Computed values

Calculations on adsorbate-free wurtzite ZnO(10-10) (in-plane supercell area: 1.34 nm2) with HSE06//r2SCAN+rVV10 yield a highest occupied level of the slab (relative to vacuum) of -6.70 eV and a lowest unoccupied level of the slab (relative to vacuum) of -4.17 eV. With DFT (r2SCAN), we obtain for an O atom (bonded to 1 In, 1 Ga and 1 Zn; 3.75 Å from the defect) at interstitial H (charge -1; as H on metal; nearest metals Ga at 1.7 Å, Zn at 1.7 Å, Zn at 3.4 Å, In at 3.6 Å and Zn at 3.6 Å) in reduced-density amorphous InGaZnO4 (ρ = 4.75 g cm⁻³) (remark: not checked against measurements; a learned potential made the glass; usually not the lowest form at this charge; without the cell's charged background, about 0.2 eV higher per unit of positive charge; with the core hole its sign may differ) an initial-state O 1s binding-energy shift (relative to its element's mean in the defect-free film) of 0.32 eV and an initial-state O 1s binding-energy shift (relative to the same atom without the defect) of -0.05 eV. With r2SCAN ΔSCF on r2SCAN+rVV10 geometries, we obtain for a C atom (bonded to 2 H, C and In) of gaseous (3-dimethylaminopropyl)dimethylindium (InMe2(dmp)) (isolated-molecule calculation) (remark: its lab check passed, but lacked some of these elements) a core-level C 1s binding energy (from the vacuum level, calibrated to one measured line) of 288.79 eV, a core-level C 1s binding-energy shift (relative to C bonded to 4 H in gaseous CH4) of -2.05 eV, an initial-state part of the C 1s shift (relative to C bonded to 4 H in gaseous CH4) of -0.41 eV and a final-state (screening) part of the C 1s shift (relative to C bonded to 4 H in gaseous CH4) of -1.64 eV. With ωB97X-D3(BJ), we obtain for the post-reaction complex for the gas-phase ligand metathesis NbBr5 + AlH(CH3)2 → NbHBr4 + Al(CH3)2Br (2S+1 = 1) a Al-Br distance (bond that the reaction forms) of 2.44 Å and a Al-Br Mayer bond order (bond that the reaction forms) of 0.60. With DFT (r2SCAN), we obtain for the 9 O atoms (those within 4 Å of the defect) at interstitial H (charge -1; as H on metal; nearest metals Zn at 1.6 Å, Zn at 1.7 Å, Zn at 2.9 Å, In at 2.9 Å and Ga at 3.0 Å) in In-Ga-Zn oxide (amorphous, 5:1:3 metal atomic ratio) (remark: not checked against measurements; a learned potential made the glass; usually not the lowest form at this charge; without the cell's charged background, about 0.2 eV higher per unit of positive charge) a mean initial-state O 1s binding-energy shift (relative to the same atoms without the defect) of -0.12 eV. Calculations on the gas-phase dissociation Ga(C5Me5)Me2⁺ (rearranged) → Ga(C5Me5)Me + CH3⁺ with ωB97M-V//ωB97X-D3(BJ) (remark: not checked against measurements) yield a dissociation energy at 0 K of 6.00 eV. With DFT (r2SCAN), we obtain for a Si dangling bond (backed by two Ge and one O) with added NH2 near the interface of HfO2/SiO2 on Si0.75Ge0.25(001) strained to Si (0.4-Å depth in Si0.75Ge0.25 relative to interface 4, where the lower (001) face of Si0.75Ge0.25 meets SiO2) (remark: one site in one model; shallow levels aren't counted; a lower structure may be missing) a stable charge across the gap of Si0.75Ge0.25 of 0.00 e. With hybrid DFT (HSE06), we obtain for a H–vacancy defect pair (H_i–Va_O) in β-Ga2O3 (O site with Ga coordination number 4 and average bond distance 2.01 Å, supercell moment 0 μB for charge +3, 1 μB for charge +2, metastable atomic arrangement for charge +2) (remark: one charge is never the lowest (negative U); the pair isn't bound at some charges) a transition level above valence band (+3/+2) of 3.59 eV and a transition level below conduction band (+3/+2) of 0.62 eV. With scalar-relativistic CCSD(T), we obtain for the Se–W pair (neutral atoms, isolated) (CM-frame energies, classical scattering off the repulsive wall of the lowest electronic state found) (remark: not checked against measurements; less sure, as one determinant describes the pair poorly) a momentum-transfer cross section (at 100 eV) of 4.79 Å², a momentum-transfer cross section (at 300 eV) of 3.06 Å² and a momentum-transfer cross section (at 1000 eV) of 1.72 Å². Calculations on the gas-phase dissociative ionization e⁻ + SiF4(thf) → SiF4⁺ + THF + 2 e⁻ (thf: tetrahydrofuran) with B2GP-PLYP-D3(BJ)//ωB97X-D3(BJ) (remark: not checked against measurements) yield a thermochemical threshold energy at 0 K of 15.60 eV. With PBEsol at r2SCAN's lattice, we obtain for an O–P defect pair (O_i–P_Si) in 4H-SiC in P6_3mc (polytype 4H, defect charge +1, local symmetry C1) (remark: the defect has a further local mode, which wasn't calculated) a bond length O-C (at the defect) of 1.393 Å and a mean distance from P to 4 C neighbours (for the defect's P) of 1.801 Å. With B2GP-PLYP-D3(BJ)//ωB97X-D3(BJ), we obtain for gaseous Mo(NtBu)2(NMe2) (name: bis(tert-butylimido)(dimethylamido)molybdenum) (remark: not checked against measurements) a vertical ionization energy of 6.47 eV, an adiabatic ionization energy of 5.94 eV, a vertical electron affinity of 0.80 eV, an adiabatic electron affinity of 1.04 eV and an anion vertical detachment energy of 1.09 eV. With PBE0-D3(BJ)//ωB97X-D3(BJ), we obtain for dissociative electron capture by gaseous GeH2(OH2) to form atomic hydrogen and GeH(OH2)⁻ (a loose cluster of fragments) (remark: not checked against measurements) a thermochemical threshold energy at 0 K of 1.70 eV. With LAK on r2SCAN geometries, we obtain for an O atom (bonded to 3 In and 1 Ga at 1.87 to 2.22 Å) in amorphous In-Ga-Zn oxide (In:Ga:Zn = 4:2:3) (defect-free, quenched sample 3) (remark: such values missed their lab check; a learned potential made the glass) a quadrupole coupling C_Q of ¹⁷O of -2.13 MHz. Calculations on the reaction Si2H6(g) → SiH3* + SiH3* (dissociative adsorption) at the two atoms of one dimer (bare Si and bare Si) on 2×1-reconstructed Si(001), otherwise H-terminated (2.36 nm² simulation cell) with HSE06-D3(BJ)//r2SCAN+rVV10 (remark: r2SCAN+rVV10 missed its lab check on barriers) yield an activation barrier (from the adsorbed state) of 0.59 eV, a transition-state energy (relative to the separated reactants) of -0.05 eV, a reverse barrier of 2.84 eV and an overall barrier (largest rise from any state to a later one) of 0.59 eV. Calculations on V_O near the a-SiO2/a-InGaZnO4 interface (4.3 Å deep in the a-InGaZnO4 layer measured from interface 2, bonded to 4 Zn) with TASK (remark: one site in one model; the glass itself may hold the carrier; a nearby site is lower; a lower state of another sort isn't counted; includes a wider rearrangement of the stack; not converged with the cell's size; a lower structure may be missing; the same calculation in HSE06 missed its lab check) yield a transition level above valence band of amorphous InGaZnO4 (+2/0) of 1.83 eV. With PBEsol ΔSCF on r2SCAN+rVV10 geometries, we obtain for an O atom (bonded to C, and to Hf of the surface) of intact adsorbed butanal on hydroxylated (-111) surface of monoclinic HfO2 with 2.3 terminal and 2.3 bridging OH groups per nm² (θ = 0.76 nm⁻²) (remark: not checked against measurements; a bond of the surface opens) a core-level O 1s binding-energy shift (relative to O bonded to C in gaseous butanal) of -2.54 eV. Calculations on the association complex formed by RhH(CO)4 and AlCl3 in the gas phase before they exchange ligands to yield RhCl(CO)4 and AlHCl2 (2S+1 = 1) with ωB97M-V//ωB97X-D3(BJ) (remark: not checked against measurements) yield an enthalpy at 298 K relative to the separated reactants of -69.5 kJ/mol. With DFT (LDA), we obtain for layered hexagonal (held flat) GaN with La on 33.3% of the cation sites (clamped to the wurtzite phase's (0001) plane at +3% biaxial strain, one quasi-random Ga32La16N48 cell) (remark: not checked against measurements) an energy relative to the wurtzite film of 276.7 meV per formula unit. With transition-state theory on rev-vdW-DF2//r2SCAN+rVV10, we obtain for the reaction N-H* + HfCl4 → N-HfCl3* + HCl on amorphous Si3N4 with 4.3 NH2 and 4.3 NH per nm² (1.16 nm² cell, gas at 10 Pa) (remark: this method missed its lab check on sticking probabilities; its edge-sharing tetrahedra may be unusually reactive; one patch of a glass that a learned potential made; the slab has a lower form) a log10 of the net rate per site in s⁻¹, ignoring competing reactions (150 °C) of 3.1, a log10 of the net rate per site in s⁻¹, ignoring competing reactions (250 °C) of 4.1, a log10 of the net rate per site in s⁻¹, ignoring competing reactions (350 °C) of 4.1 and a log10 of the net rate per site in s⁻¹, ignoring competing reactions (450 °C) of 4.0. Calculations on CNC(CH2)NC adsorbed on Rh(111) already carrying 9.9 O adatoms per square nanometre (periodic surface cell of 1.01 square nanometres) with optB88-vdW//rev-vdW-DF2 (remark: the same calculation in rev-vdW-DF2 missed its lab check on clean surfaces; the layer rearranges into a higher form than its reference, and a lower one may exist; the search may have missed a lower arrangement of the layer) yield a formation energy (against CH4(g), NH3(g) and H2(g)) of 7.52 eV and a change in adsorption energy from the clean surface (positive if weaker) of 1.64 eV. With DFT (r2SCAN), we obtain for the polar Pca2₁ phase of Hf0.5Zr0.5O2 with 6.25 cat.% Sc and compensating vacancies on 1.56% of O sites ((001) film, equibiaxial strain +1%, one SQS realization, cell contents Hf15Zr15Sc2O63) (remark: not checked against measurements) a mean static permittivity (at fixed strain) of 24.4, a static permittivity normal to the film (at fixed strain) of 25.8, a mean optical permittivity of 4.82, a static permittivity along the long axis a (at fixed strain) of 20.9, a static permittivity along b (at fixed strain) of 26.6 and a static permittivity along the polar axis c (at fixed strain) of 25.8. Calculations on gaseous iPr-amd⁺ (singlet, rearranged, cation of: the neutral radical of the N,N'-diisopropylacetamidinato ligand) with ωB97X-D3(BJ) yield a least positive Hirshfeld charge on one N atom of -0.14 e and a most positive Hirshfeld charge on one N atom of 0.02 e. With PBE0-D3(BJ), we obtain for the gas-phase reaction Al(N(CH3)2)(CH3)2 → Al(CH3)2 + N(CH3)2 (remark: not checked against measurements) a reaction enthalpy at 298 K of 376.2 kJ/mol and a reaction entropy at 298 K and 1 bar of 187 J/(mol K). With r2SCAN+rVV10, we obtain for O3 on clean InP(110) (adsorbed without dissociation, 0.68/nm²) (remark: at best metastable, as a reacted form is lower in r2SCAN+rVV10) a shortest bond from adsorbate O to surface In of 2.20 Å and a largest change in O-O bond length on adsorption of 0.101 Å. Calculations on the elementary step MoNF2* → MoNF* + F* on β-Mo2N(001) (Mo/N termination) with RPBE//rev-vdW-DF2 (remark: this method puts whole depositions too far uphill) yield a reaction energy (each species adsorbed separately) of -0.12 eV. Calculations on O_i defect in amorphous In-Ga-Zn oxide, cation ratio In:Ga:Zn = 3:2:1 (at a site where it rests at charge 0 as a peroxide ion, with O bonded to In at 2.15 Å, Zn at 2.17 Å, In at 2.55 Å, and O bonded to Ga at 1.88 Å, Zn at 2.19 Å) with DFT (r2SCAN) (remark: a learned potential made the glass; not checked against measurements, and a related check on crystals missed; a single hole may be bound too weakly; one site in one model) yield a transition level below conduction band (0/-1) of 0.50 eV, a transition level below conduction band (-1/-2) of 0.85 eV, a transition level above valence band (0/-1) of 0.82 eV and a transition level above valence band (-1/-2) of 0.47 eV. With PBE0-D3(BJ) on r2SCAN+rVV10 geometries, we obtain for the reaction Si-H + HF → Si-F + H2 of one molecule with one Si-H bond in hydrogenated amorphous silicon carbonitride (SiCN:H) with 39% H (modelled as Si36N22C28H54) (at one 1.5 Å bond picked for a low transition state, with the attacked Si bonded to 1 H, 2 N and 1 C, and the leaving H to 1 Si) (remark: barely checked against measurements; the glass is a bond-switching model; probably about 0.2 eV too low, to judge by coupled cluster on molecules; the highest of 2 saddles) a transition-state energy (relative to the free gas and the empty glass) of 0.84 eV and an activation barrier (from the molecule's lowest state beside the bond) of 1.15 eV. With DFT (r2SCAN), we obtain for an O atom (bonded to 2 Ga and 1 Zn at 1.92 to 2.00 Å) in In-Ga-Zn oxide (amorphous, 1:3:2 metal atomic ratio) (sample 2, generated by quenching, no defect introduced) (remark: such values missed their lab check; a learned potential made the glass) a quadrupole coupling C_Q of ¹⁷O of 3.82 MHz and a field-gradient asymmetry η of 0.72. With ωB97X-D3(BJ), we obtain for an intermediate of the gas-phase ligand exchange TiCpCl3 + Al(CH3)3 → Ti(CH3)CpCl2 + Al(CH3)2Cl (S = 0, new bonds formed and old bonds not yet broken) an entropy at 298 K and 1 bar relative to the separated reactants of -211.3 J/(mol K), a Ti-Al distance (additional bond between the two reactants) of 2.96 Å, a Ti-Al Mayer bond order (additional bond between the two reactants) of 0.12 and a total Hirshfeld charge on the first reactant's atoms of 0.04 e. With RPBE at r2SCAN's lattice, we obtain for a H–F defect pair (H_i–F_O) in monoclinic ZrO2 (net charge 0, oxygen site of coordination number 3, defect symmetry C1) a mean distance from H to 2 Zr neighbours (for the defect's H, 72-site cell, one k-point) of 2.043 Å and a bond length F-H (at the defect, 72-site cell, one k-point) of 2.157 Å. With ωB97X-D3(BJ), we obtain for gaseous IrCp(NH3)⁻ (doublet, rearranged, anion of: ammine(cyclopentadienyl)iridium) a shortest Ir-C distance of 2.177 Å and a Ir-N distance of 2.114 Å.